DFT results

tBuCOOH adsorbed on Si0.5Ge0.5(100)-(2×1), with one H on each dimer atom, coverage 0.82 per nm², intact | r2SCAN+rVV10 (remark: one random arrangement of the alloy; at best metastable, as a reacted form is lower in r2SCAN+rVV10) | total Bader charge summed over the adsorbate atoms, net of nuclear charge -0.03 e | adsorbate-induced shift of the vacuum level -0.41 eV
gas-phase proton-transfer reaction CoCl2 + HI → CoClI + HCl | CCSD(T)//ωB97X-D3(BJ) (remark: the same calculation in ωB97M-V missed its lab check on transition metals' reaction enthalpies) | enthalpy change from reactants to products at 298 K -15.8 kJ mol⁻¹
gaseous RuOBr2⁻, doublet, anion of: dibromooxoruthenium | r2SCAN-D4//ωB97X-D3(BJ) | ΔE_el(doublet → quartet) 0.06 eV
NiAs-type PtBi (P63/mmc) | RPBE (remark: not checked against measurements) | product of bulk resistivity and electron mean free path for current along a, with constant mean free path 9.17 ×10⁻¹⁶ Ω m² | ρλ along the c axis at constant λ 12.9 ×10⁻¹⁶ Ω m² | direction-averaged ρ₀λ product (constant mean free path approximation) 10.2 ×10⁻¹⁶ Ω m²
CaF2 surface with (111) orientation, reaction Ca* + F* + SiBr4(g) → CaBr* + SiFBr3(g) at a top Ca atom (originally bonded to 7 F), 1.52 nm² cell | ωB97M-V//r2SCAN+rVV10 (remark: not checked against measurements) | ligand uptake energy (negative = exothermic) -0.81 eV
the reaction cod* + O* → cyclo[CH2CH2CHCHCH2CHCHCH]* + OH* on Cu(111), cod: 1,5-cyclooctadiene | rev-vdW-DF2 (remark: this method missed its lab check) | activation energy E_a (reference: reactants adsorbed separately) 0.58 eV
amorphous Si3N4 with 4.3 NH2 and 4.3 NH per nm², tetrakis(dimethylamido)hafnium adsorbed on a full inhibitor layer of hexafluoroacetylacetone (enol) (bound by Hhfac + NH2* → C5HO2F6* + NH3; 1.7 per nm²), less one molecule per cell,, 1.16 nm² cell | transition-state theory on HSE06-D3(BJ)//r2SCAN+rVV10 (remark: not checked against measurements; one patch of a glass that a learned potential made; the slab has a lower form; with estimated vibrations) | Arrhenius activation energy of molecular desorption at 250 °C 0.94 eV | lg(k_des/s⁻¹), molecular desorption, T = 150 °C 7.8 | lg(k_des/s⁻¹), molecular desorption, T = 250 °C 10.0 | lg(k_des/s⁻¹), molecular desorption, T = 350 °C 11.4
CH3CHCH(a) → CH3CCH(a) + H(a) on TiN(100)-N/Ti | optB88-vdW//rev-vdW-DF2 (remark: not checked against measurements) | ΔE_r (each adsorbed species calculated separately) 1.38 eV